## (11-20)-oriented Ga2PBi surface (space group R3m, no. 160), 6.3 Å thick film
DFT-PBE results
E_surf: 0.35 J m⁻²

## rutile (TiO2)
r2SCAN+rVV10 results
calculated lowest direct band-gap energy E_dir: 2.219 eV
experiment: smallest direct gap = 3.2 eV (rutile)

## Cd2Zn3S3Te2 (space group R3m, no. 160), neutral vacant zinc site (site 2 of 3), 30 atoms per supercell
DFT-r2SCAN results
remark: doubtful: the moment doesn't fit the electron count, so bands are partly filled on this k-mesh
total magnetic moment per cell: 0.748 μ_B
largest local spin magnetic moment μ_spin: 0.058 μ_B

## (010)-oriented CdSb surface (space group Pbca, no. 61), 12.4 Å thick film
DFT-PBEsol results
electron affinity χ: 4.04 eV

## ilmenite-type ZnTiO3 (space group R-3, no. 148), neutral vacant zinc site, 40 atoms per supercell
DFT-r2SCAN results
total magnetic moment per cell: 2 μ_B
largest local spin magnetic moment μ_spin: 0.151 μ_B

## NbTaS2Se2 (space group P3m1, no. 156), arsenic dopant on a sulfur site (next to 3 Ta), substitution level 1/8
PBE+D3(BJ) results
energy of substitution: 2.05 eV

## Mn2As (space group P4/nmm)
WC results
net magnetization: 1.66 Bohr magnetons per atom

## (111)-oriented L12 MnPt3 surface (space group Pm-3m, no. 221), 8.9 Å thick film
r2SCAN+rVV10 results
WF: 5.23 eV

## MnFe2CoNi2 (space group P2/m)
WC results
remark: doubtful: it includes the strain energy of another functional's geometry
ΔHf: 0.02 eV/atom

## (100)-oriented SnSi3 surface (space group C2/m, no. 12), 9.9 Å film with H-terminated surfaces
DFT-r2SCAN results
z_max − z_min of the non-H nuclei in the slab: 7.656 Å
d_min (non-H atoms only): 2.350 Å

## PdNiTe4 (space group C2/m, no. 12)
SevenNet-l3i5 (machine-learned potential) results
remark: without LO-TO splitting
highest optical phonon frequency at Γ: 198 cm⁻¹

## (11-20)-oriented MgZn2S3 surface (space group R3m, no. 160), 5.8 Å thick film
DFT-PBEsol results
electron affinity χ: 3.29 eV